{"formula": "ML ZrS2/ML Al2Se3 vdW heterostructure (Al2Se3 in the polar α-In2Se3 phase)", "case": "1×1 on 1×1 cells, the polar layer strained to fit, the polar layer's dipole away from ZrS2, which lies on its sixfold side", "xc": "optB86b-vdW", "remark": "not checked against measurements", "step in the planar-averaged electrostatic potential, upper vacuum minus lower [V]": -1.899}
{"formula": "monolayer GaSe-type InTe on a polar α-In2Se3-type Ga2Se3 monolayer", "case": "√3×√3 on 2×2 cells, rotated by 30°, the polar layer strained to fit, the polar layer's dipole towards GaSe-type InTe, which lies on its fourfold side", "xc": "optB86b-vdW", "remark": "not checked against measurements", "step in the planar-averaged electrostatic potential, upper vacuum minus lower [V]": 1.123}